compound	case	method	remark	result
H-terminated Si(111) (one H per surface Si atom)	etch step (*Si)3SiBr + Br2(g) → (*Si)2SiBr2 + *SiBr (Br2 breaking the Si-Si back bond), 1.15 nm² cell	RPBE//r2SCAN+rVV10	not checked against measurements	adsorption energy of the pre-reaction complex (negative if exothermic) 0.08 eV
chlorinated m-HfO2(-111) with 9.2 Cl/nm²	ligand transfer Cl* + HCOOH → HCOO* + HCl, which hands HCOO to a top Hf atom (originally bonded to 4 O and 3 Cl), 1.31 nm² cell	rev-vdW-DF2//r2SCAN+rVV10	not checked against measurements; includes the strain of a crowded layer	adsorption energy of the unreacted molecule (negative = exothermic) -0.39 eV
amorphous SiO2 with 4.1 OH per nm²	etch step (*O)3Si(OH) + HCl(g) → (*O)2SiCl(OH) + *OH (HCl breaking the Si-O back bond), at a site where one Si atom starts bonded to O at 1.60, O at 1.63, O at 1.64, O at 1.64 Å, 1.45 nm² cell	HSE06-D3(BJ)//r2SCAN+rVV10	not checked against measurements; one patch of a glass that a learned potential made; one site of one small amorphous model; the surface is metastable, as it has a lower form	adsorption energy of the unreacted molecule (negative = exothermic) -0.37 eV; E(product) − E(separated reactants) -0.53 eV; product energy relative to the isolated reactants, at the most favourable site found -1.06 eV
2×1-reconstructed Si(001) with rebonded SB steps, otherwise H-terminated	reaction SiH2Cl2(g) → SiHCl2* + H* (dissociative adsorption) at two neighbouring rebonded atoms at a step's foot (bare Ge and bare Ge), 4.73 nm² cell	rev-vdW-DF2//r2SCAN+rVV10	not checked against measurements; its electronic state is in doubt	precursor-state adsorption energy before reaction (negative = bound) -0.42 eV